{"formula": "TiAg2", "sg": "P6/mmm", "case": "Cd substituting for Ag, 1 in 18", "xc": "r2SCAN meta-GGA", "density of states within about 0.4 eV of the Fermi level [states/eV per atom]": 0.733}
{"formula": "Ir2VW", "sg": "P4/mmm", "case": "H_i^0, 32 atoms/cell", "xc": "rMS-RPBEl", "density of states within about 0.4 eV of the Fermi level [states/eV per atom]": 0.705}
{"formula": "Al5Ir", "sg": "I4/mcm", "case": "Kr_i^0, 24 atoms/cell", "xc": "DFT (PBEsol)", "density of states within about 0.4 eV of the Fermi level [states/eV per atom]": 0.245}
{"formula": "Ag5Zr", "sg": "P4/mmm", "xc": "rMS-RPBEl", "density of states within about 0.4 eV of the Fermi level [states/eV per atom]": 0.488}
{"formula": "HfIn5Lu2", "sg": "Cmmm", "xc": "HSE06 hybrid DFT", "density of states within about 0.4 eV of the Fermi level [states/eV per atom]": 0.517, "energy of mixing from Lu3In5 and Hf3In5 in the Cmmm structure [meV/atom]": 24.24}
{"formula": "SnSi4C2Ge3", "sg": "Cm", "case": "neutral C-on-Si antisite (next to 1 C), 30-atom cell", "xc": "GFN1-xTB (tight binding)", "density of states within about 0.4 eV of the Fermi level [states/eV per atom]": 0.182}
{"formula": "Pd2ScY", "sg": "Fm-3m", "case": "Vac_Sc^0, 32 atoms/cell", "xc": "DFT (PBEsol)", "density of states within about 0.4 eV of the Fermi level [states/eV per atom]": 0.626}
{"formula": "ScHfCu", "sg": "I4mm", "case": "neutral Hf-on-Sc antisite, 27-atom cell", "xc": "r2SCAN+D3(BJ)", "density of states within about 0.4 eV of the Fermi level [states/eV per atom]": 1.066}
{"formula": "NbS2SeSnTe", "sg": "Cm", "xc": "r2SCAN-L", "density of states within about 0.4 eV of the Fermi level [states/eV per atom]": 0.388}
{"formula": "CNb2Sb", "sg": "R-3m", "case": "Sn_Sb, 1/13 substitution", "xc": "DFT (PBEsol)", "density of states within about 0.4 eV of the Fermi level [states/eV per atom]": 0.641}
{"formula": "Mg3AgZn8", "sg": "P3m1", "case": "neutral Zn vacancy (site 2 of 4), 36-atom cell", "xc": "DFT (PBEsol)", "density of states within about 0.4 eV of the Fermi level [states/eV per atom]": 0.248}
{"formula": "Zr2GaSb3", "sg": "P-4m2", "case": "neutral Sb vacancy (9-fold site), 24-atom cell", "xc": "DFT (PBEsol)", "density of states within about 0.4 eV of the Fermi level [states/eV per atom]": 0.479}
{"formula": "antiperovskite InNSm3", "xc": "DFT (PBEsol)", "density of states within about 0.4 eV of the Fermi level [states/eV per atom]": 4.136, "spin polarisation near the Fermi level [%]": 83.50, "largest spin moment on one atom [μB]": 5.356}
{"formula": "MAX-phase CGaTi2", "case": "vanadium atom occupying a gallium lattice site, V doping level: 25%", "xc": "DFT (PBEsol)", "density of states within about 0.4 eV of the Fermi level [states/eV per atom]": 0.557}
{"formula": "ZrCo2Al", "sg": "Fm-3m", "case": "Ga substituting for Al, 1 in 8", "xc": "r2SCAN meta-GGA", "density of states within about 0.4 eV of the Fermi level [states/eV per atom]": 0.434, "spin polarisation near the Fermi level [%]": 56.69, "net spin moment of the cell [μB]": 8.003, "largest spin moment on one atom [μB]": 0.796}
{"formula": "Au2Nb", "sg": "P6/mmm", "case": "W_Nb, 1/9 substitution", "xc": "HSE06 hybrid DFT", "density of states within about 0.4 eV of the Fermi level [states/eV per atom]": 0.287}
{"formula": "ScBiS2", "sg": "C2/c", "xc": "r2SCAN+SOC", "density of states within about 0.4 eV of the Fermi level [states/eV per atom]": 0.153}
{"formula": "Ge3SiC", "sg": "C2/m", "xc": "DFT-LDA", "density of states within about 0.4 eV of the Fermi level [states/eV per atom]": 0.079}
{"formula": "AsC2Hf4Sb", "sg": "P-6m2", "case": "Zr_Hf (site 1 of 2), 1/16 substitution", "xc": "WC", "density of states within about 0.4 eV of the Fermi level [states/eV per atom]": 0.434}
{"formula": "AuCuSn2", "sg": "P3m1", "xc": "r2SCAN-L", "density of states within about 0.4 eV of the Fermi level [states/eV per atom]": 0.351}
{"formula": "Sc4TiAs5", "sg": "I4/m", "xc": "DFT-LDA", "density of states within about 0.4 eV of the Fermi level [states/eV per atom]": 0.366}
{"formula": "Nb2Ta3", "sg": "I4/mmm", "case": "Nb_Ta^0 (next to 8 Nb), 25 atoms/cell", "xc": "GAM", "density of states within about 0.4 eV of the Fermi level [states/eV per atom]": 1.373}
{"formula": "TiCu2Al", "sg": "Fm-3m", "case": "V substituting for Ti, 12.5% V", "xc": "HSE06 hybrid DFT", "density of states within about 0.4 eV of the Fermi level [states/eV per atom]": 0.281, "spin polarisation near the Fermi level [%]": 6.56, "net spin moment of the cell [μB]": 2.141, "largest spin moment on one atom [μB]": 2.484}
{"formula": "MgPdPtZr", "sg": "F-43m", "xc": "HSE06 hybrid DFT", "density of states within about 0.4 eV of the Fermi level [states/eV per atom]": 0.492}